{"compound": "wurtzite Al₀.₇₅Sc₀.₂₅N alloyed with Zn and Hf at 4.17% and 4.17% of the cation sites, respectively", "system": "stress-free, Al₃₂Sc₁₂Hf₂Zn₂N₄₈ SQS supercell, one configuration", "method": "r2SCAN+rVV10", "mean Born effective charge of Zn, ⊥ c [e]": 1.82, "mean c-axis Born effective charge of Zn [e]": 1.87, "mean Born effective charge of N, ⊥ c [e]": -2.73, "mean c-axis Born effective charge of N [e]": -2.91}